Ni(pyrazine)2SiF6 | r2SCAN-D4 geometry with van der Waals radii | pore-limiting diameter: 3.25 angstrom
[Zn(SiF6)(pyrazine)2]_n (ε = −0.25%) | r2SCAN-D4 geometry with van der Waals radii | pore-limiting diameter: 3.41 angstrom
[Zn(TiF6)(pyrazine)2]_n (ε = +2%) | PBE-D4 | pore-limiting diameter: 3.67 angstrom | CO2 binding energy: 49.0 kJ mol⁻¹ | C2H2 binding energy: 52.2 kJ mol⁻¹ | Eb(Xe): 34.6 kJ mol⁻¹
[Zn(TiF6)(pyrazine)2]_n (ε = +0.5%) | The DFT code (rVV10) | pore-limiting diameter: 3.78 angstrom | CO2 binding energy: 54.5 kJ mol⁻¹ | C2H2 binding energy: 61.4 kJ mol⁻¹ | Eb(Xe): 45.4 kJ mol⁻¹
NbOF5-pillared Mg(pyrazine)2 framework | PBE-D4 | pore-limiting diameter: 3.52 angstrom | CO2 binding energy: 47.3 kJ mol⁻¹ | C2H2 binding energy: 50.7 kJ mol⁻¹ | Eb(Xe): 34.6 kJ mol⁻¹
Ni(pyrazine)2HfF6 | PBE-D4 | pore-limiting diameter: 2.96 angstrom | CO2 binding energy: 61.5 kJ mol⁻¹ | C2H2 binding energy: 60.2 kJ mol⁻¹ | Eb(Xe): 36.0 kJ mol⁻¹
Mg(fluoropyrazine)(triazine)ZrF6 at −1% strain | r2SCAN-D4 geometry with van der Waals radii | pore-limiting diameter: 3.04 angstrom
GeF6-pillared Cd(pyrazine)2 framework | PBE-D4 | pore-limiting diameter: 4.23 angstrom | CO2 binding energy: 42.9 kJ mol⁻¹ | C2H2 binding energy: 47.1 kJ mol⁻¹
Zn(aminopyrazine)(pyrazine)SiF6 at −1% strain | The DFT code (rVV10) | pore-limiting diameter: 3.06 angstrom | CO2 binding energy: 55.4 kJ mol⁻¹ | C2H2 binding energy: 61.0 kJ mol⁻¹ | Eb(Xe): 46.3 kJ mol⁻¹
Cd(pyrazine)(triazine)NbOF5 | r2SCAN-D4 geometry with van der Waals radii | pore-limiting diameter: 4.05 angstrom
ZrF6-pillared Ni(pyrazine)2 framework | PBE-D4 | pore-limiting diameter: 2.96 angstrom | CO2 binding energy: 61.6 kJ mol⁻¹ | C2H2 binding energy: 60.3 kJ mol⁻¹ | Eb(Xe): 36.6 kJ mol⁻¹